r2SCAN with spin–orbit coupling run on K2Be5As4 (Cmcm) finished: spin-orbit-induced spin splitting in the valence band = 0.00 meV, valence-band spin-splitting coefficient α = 0.00 eV Å, CB spin splitting = 0.00 meV, spin-splitting coefficient αCB = 0.00 eV Å
r2SCAN with spin–orbit coupling run on LiCdPaS4 (Imma) finished: spin-orbit-induced spin splitting in the valence band = 0.00 meV, valence-band spin-splitting coefficient α = 0.00 eV Å, CB spin splitting = 0.00 meV, spin-splitting coefficient αCB = 0.00 eV Å
r2SCAN with spin–orbit coupling run on RbMgAuSe2 (Cmme) finished: spin-orbit-induced spin splitting in the valence band = 0.00 meV, valence-band spin-splitting coefficient α = 0.00 eV Å, CB spin splitting = 0.00 meV, spin-splitting coefficient αCB = 0.00 eV Å
r2SCAN with spin–orbit coupling run on Rb2CdPH (P2_1/m) finished: spin-orbit-induced spin splitting in the valence band = 0.00 meV, valence-band spin-splitting coefficient α = 0.00 eV Å, CB spin splitting = 0.00 meV, spin-splitting coefficient αCB = 0.00 eV Å
r2SCAN with spin–orbit coupling run on KNaMgH4 (Cmcm) finished: spin-orbit-induced spin splitting in the valence band = 0.00 meV, valence-band spin-splitting coefficient α = 0.00 eV Å, CB spin splitting = 0.00 meV, spin-splitting coefficient αCB = 0.00 eV Å
r2SCAN with spin–orbit coupling run on C12H11BrN2O2S (P-1) finished: spin-orbit-induced spin splitting in the valence band = 0.00 meV, valence-band spin-splitting coefficient α = 0.00 eV Å, CB spin splitting = 0.00 meV, spin-splitting coefficient αCB = 0.00 eV Å
r2SCAN with spin–orbit coupling run on Sr4Nb2O9 (P1) finished: spin-orbit-induced spin splitting in the valence band = 0.00 meV, CB spin splitting = 0.00 meV
r2SCAN with spin–orbit coupling run on RbCeO(AsO4) (C2/c) finished: spin-orbit-induced spin splitting in the valence band = 0.00 meV, valence-band spin-splitting coefficient α = 0.00 eV Å, CB spin splitting = 0.00 meV, spin-splitting coefficient αCB = 0.00 eV Å
r2SCAN with spin–orbit coupling run on BiScF6 (R-3) finished: spin-orbit-induced spin splitting in the valence band = 0.00 meV, valence-band spin-splitting coefficient α = 0.00 eV Å, CB spin splitting = 0.00 meV, spin-splitting coefficient αCB = 0.00 eV Å
r2SCAN with spin–orbit coupling run on Ba2ScO3F (I4mm) finished: spin-orbit-induced spin splitting in the valence band = 0.00 meV, CB spin splitting = 0.00 meV
r2SCAN with spin–orbit coupling run on K2Ca4USi4O16 (P-1) finished: spin-orbit-induced spin splitting in the valence band = 0.00 meV, valence-band spin-splitting coefficient α = 0.00 eV Å, CB spin splitting = 0.00 meV, spin-splitting coefficient αCB = 0.00 eV Å
r2SCAN with spin–orbit coupling run on C7H7NO6Sr (P-1) finished: spin-orbit-induced spin splitting in the valence band = 0.00 meV, valence-band spin-splitting coefficient α = 0.00 eV Å, CB spin splitting = 0.00 meV, spin-splitting coefficient αCB = 0.00 eV Å
r2SCAN with spin–orbit coupling run on Rb4BaSi3O9 (Ama2) finished: spin-orbit-induced spin splitting in the valence band = 2 meV, CB spin splitting = 0.00 meV
r2SCAN with spin–orbit coupling run on tetragonal Rb2KScF6 finished: spin-orbit-induced spin splitting in the valence band = 0.00 meV, valence-band spin-splitting coefficient α = 0.00 eV Å, CB spin splitting = 0.00 meV, spin-splitting coefficient αCB = 0.00 eV Å
r2SCAN with spin–orbit coupling run on AgScS2 (P3m1) finished: spin-orbit-induced spin splitting in the valence band = 0.00 meV, valence-band spin-splitting coefficient α = 0.11 eV Å, CB spin splitting = 0.00 meV
r2SCAN with spin–orbit coupling run on Tl3AgF6 (C2/m) finished: spin-orbit-induced spin splitting in the valence band = 0.00 meV, valence-band spin-splitting coefficient α = 0.00 eV Å, CB spin splitting = 0.00 meV, spin-splitting coefficient αCB = 0.00 eV Å
r2SCAN with spin–orbit coupling run on C14H26N4 (P-1) finished: spin-orbit-induced spin splitting in the valence band = 0.00 meV, valence-band spin-splitting coefficient α = 0.00 eV Å, CB spin splitting = 0.00 meV, spin-splitting coefficient αCB = 0.00 eV Å
r2SCAN with spin–orbit coupling run on Cd2BrCl3 (Pm) finished: spin-orbit-induced spin splitting in the valence band = 15 meV, valence-band spin-splitting coefficient α = 0.34 eV Å, CB spin splitting = 0.00 meV, spin-splitting coefficient αCB = 0.07 eV Å
r2SCAN with spin–orbit coupling run on BaSr3Ti4O12 (P4/mmm) finished: spin-orbit-induced spin splitting in the valence band = 0.00 meV, valence-band spin-splitting coefficient α = 0.00 eV Å, CB spin splitting = 0.00 meV, spin-splitting coefficient αCB = 0.00 eV Å
r2SCAN with spin–orbit coupling run on anti-Ruddlesden–Popper Ca4Bi2O finished: spin-orbit-induced spin splitting in the valence band = 0.00 meV, valence-band spin-splitting coefficient α = 0.00 eV Å, CB spin splitting = 0.00 meV, spin-splitting coefficient αCB = 0.00 eV Å
r2SCAN with spin–orbit coupling run on Cd2PaNpO8 (Cmmm) finished: spin-orbit-induced spin splitting in the valence band = 0.00 meV, valence-band spin-splitting coefficient α = 0.00 eV Å, CB spin splitting = 0.00 meV, spin-splitting coefficient αCB = 0.00 eV Å
r2SCAN with spin–orbit coupling run on Sr3Mo2N6 (Imm2) finished: spin-orbit-induced spin splitting in the valence band = 1 meV, CB spin splitting = 6 meV, spin-splitting coefficient αCB = 0.05 eV Å
r2SCAN with spin–orbit coupling run on C9H10AgNO3 (P2_1) finished: spin-orbit-induced spin splitting in the valence band = 0.00 meV, CB spin splitting = 0.00 meV
r2SCAN with spin–orbit coupling run on CaHgCl2 (R-3m) finished: spin-orbit-induced spin splitting in the valence band = 0.00 meV, valence-band spin-splitting coefficient α = 0.00 eV Å, CB spin splitting = 0.00 meV, spin-splitting coefficient αCB = 0.00 eV Å